Calculated properties

At the PBEsol level, marcasite-type ruthenium dinitride (+1.5% uniaxial deformation along [001]) shows a V/N of 9 Å3/atom.
According to LDA, AgInSe₂O₈ (C2/m, #12) has a calculated VBM–CBM gap of 0.8 eV.